{"formula": "elementary step BHF2* + * → BHF* + F* on Ru(0001)", "xc": "harmonic transition-state theory on optB88-vdW//rev-vdW-DF2", "remark": "the same calculation in rev-vdW-DF2 missed its lab check on barriers; a reactant or product has no intact minimum", "log10(k_f/s⁻¹) at 200 °C": 5.3, "log10(k_f/s⁻¹) at 300 °C": 6.5, "log10(k_f/s⁻¹) at 400 °C": 7.4, "base-10 logarithm of the reactive sticking coefficient at 300 °C": -1.4}
{"formula": "the reaction MoH2Cp2* → MoH2(cyclo[CCHCHCHCH])(Cp)* + H* on Mo(321)", "xc": "harmonic transition-state theory on optB88-vdW//rev-vdW-DF2", "remark": "the same calculation in rev-vdW-DF2 missed its lab check on barriers; it probably has a faster way to split", "log10(k_f/s⁻¹) at 200 °C": 7.5, "log10(k_f/s⁻¹) at 300 °C": 8.3, "log10(k_f/s⁻¹) at 400 °C": 8.8, "common logarithm of the rate constant of the back reaction in s⁻¹ per site, at 300 °C and unit coverages": -3.6, "base-10 logarithm of the reactive sticking coefficient at 300 °C": 0.0}
{"formula": "decomposition of adsorbed Al(Me-amd)I to adsorbed Al(Me-amd) and adsorbed I on IrAl(110) terminated by both Al and Ir", "case": "Me-amd: N,N'-dimethylacetamidinate", "xc": "harmonic transition-state theory on RPBE//rev-vdW-DF2", "log10(k_f/s⁻¹) at 200 °C": 11.4, "log10(k_f/s⁻¹) at 300 °C": 11.6, "log10(k_f/s⁻¹) at 400 °C": 11.7, "common logarithm of the rate constant of the back reaction in s⁻¹ per site, at 300 °C and unit coverages": 8.1}
{"formula": "SiH2OCH(CH3)2* → SiHOCH(CH3)2* + H* on the Si-terminated C54-TiSi2(111) surface", "xc": "harmonic transition-state theory on rev-vdW-DF2", "remark": "this method missed its lab check on barriers", "log10(k_f/s⁻¹) at 200 °C": 9.2, "log10(k_f/s⁻¹) at 300 °C": 9.8, "log10(k_f/s⁻¹) at 400 °C": 10.3, "common logarithm of the rate constant of the back reaction in s⁻¹ per site, at 300 °C and unit coverages": 8.8}
{"formula": "the reaction Mo(HN(CH3)2)(N(CH3)2)(NH2)* → Mo(N(CH3)2)(NH2)* + HN(CH3)2* on Mo/N-terminated β-Mo2N(001)", "xc": "harmonic transition-state theory on r2SCAN+rVV10//rev-vdW-DF2", "remark": "the same calculation in rev-vdW-DF2 missed its lab check on barriers; only an estimate, as no saddle converged", "log10(k_f/s⁻¹) at 200 °C": 5.1, "log10(k_f/s⁻¹) at 300 °C": 6.6, "log10(k_f/s⁻¹) at 400 °C": 7.7, "common logarithm of the rate constant of the back reaction in s⁻¹ per site, at 300 °C and unit coverages": 4.8}
{"formula": "elementary step RhH(PF3)* + * → Rh(PF3)* + H* on Rh(111)", "xc": "harmonic transition-state theory on r2SCAN+rVV10//rev-vdW-DF2", "remark": "the same calculation in rev-vdW-DF2 missed its lab check on barriers; a ligand is bound by another atom than usual; the slab's lower magnetic state isn't used", "log10(k_f/s⁻¹) at 200 °C": 9.9, "log10(k_f/s⁻¹) at 300 °C": 10.5, "log10(k_f/s⁻¹) at 400 °C": 11.0}
{"formula": "reaction Ir(Cp)* + O* → Ir(cyclo[CCHCHCHCH])* + OH* on Ir(211)", "xc": "harmonic transition-state theory on optB88-vdW//rev-vdW-DF2", "remark": "the same calculation in rev-vdW-DF2 missed its lab check on barriers", "log10 of the forward rate constant in s⁻¹ at 200 °C, per site at unit coverages": 1.0, "log10 of the forward rate constant in s⁻¹ at 300 °C, per site at unit coverages": 3.1, "log10 of the forward rate constant in s⁻¹ at 400 °C, per site at unit coverages": 4.6, "common logarithm of the rate constant of the back reaction in s⁻¹ per site, at 300 °C and unit coverages": 4.7}
{"formula": "reaction cyclo[C(CH3)(SiI)CHCHCHCH]* → (MeCp)* + SiI* on Si-terminated ZrSi2(021) (axes c < a < b)", "xc": "harmonic transition-state theory on RPBE//rev-vdW-DF2", "log10(k_f/s⁻¹) at 200 °C": 12.3, "log10(k_f/s⁻¹) at 300 °C": 12.7, "log10(k_f/s⁻¹) at 400 °C": 12.9, "common logarithm of the rate constant of the back reaction in s⁻¹ per site, at 300 °C and unit coverages": 2.3}
{"formula": "the reaction Cu(acac)2* → Cu(CH3C(O)CHC(CH2)O)(acac)* + H* on Al-terminated θ-CuAl2(001) precovered with 15.9 Al per nm²", "case": "1.83 nm² cell, acac: acetylacetonate", "xc": "harmonic transition-state theory on r2SCAN+rVV10//rev-vdW-DF2", "remark": "the same calculation in rev-vdW-DF2 missed its lab check on clean surfaces' barriers; a bond is so stretched that an adsorbate may be little more than its pieces; an adsorbed state may be short-lived; it may split as it lands; may be too fast, as any rise to the separated fragments isn't counted", "log10(k_f/s⁻¹) at 200 °C": 0.2, "log10(k_f/s⁻¹) at 300 °C": 2.3, "log10(k_f/s⁻¹) at 400 °C": 3.8}
{"formula": "*AlBrCl → *AlCl + *Br on the Al/Sc-terminated Al3Sc(111) facet", "xc": "harmonic transition-state theory on r2SCAN+rVV10//rev-vdW-DF2", "remark": "the same calculation in rev-vdW-DF2 missed its lab check on barriers", "log10(k_f/s⁻¹) at 200 °C": 11.3, "log10(k_f/s⁻¹) at 300 °C": 11.5, "log10(k_f/s⁻¹) at 400 °C": 11.7, "common logarithm of the rate constant of the back reaction in s⁻¹ per site, at 300 °C and unit coverages": 9.4}
{"formula": "F atom transfer from adsorbed SiCl2F2 to the Si-terminated Mo3Si(110) surface, leaving SiCl2F*", "xc": "harmonic transition-state theory on optB88-vdW//rev-vdW-DF2", "remark": "the same calculation in rev-vdW-DF2 missed its lab check on barriers; DFT didn't follow the whole path", "log10(k_f/s⁻¹) at 200 °C": 8.2, "log10(k_f/s⁻¹) at 300 °C": 8.8, "log10(k_f/s⁻¹) at 400 °C": 9.3, "common logarithm of the rate constant of the back reaction in s⁻¹ per site, at 300 °C and unit coverages": 2.4, "base-10 logarithm of the reactive sticking coefficient at 300 °C": -3.7}
{"formula": "decomposition of adsorbed CH2C to adsorbed CH2 and adsorbed atomic carbon on Al-terminated Al3Ta(110)", "xc": "harmonic transition-state theory on r2SCAN+rVV10//rev-vdW-DF2", "remark": "the same calculation in rev-vdW-DF2 missed its lab check on barriers", "log10(k_f/s⁻¹) at 200 °C": -6.2, "log10(k_f/s⁻¹) at 300 °C": -2.8, "log10(k_f/s⁻¹) at 400 °C": -0.4, "common logarithm of the rate constant of the back reaction in s⁻¹ per site, at 300 °C and unit coverages": 5.3}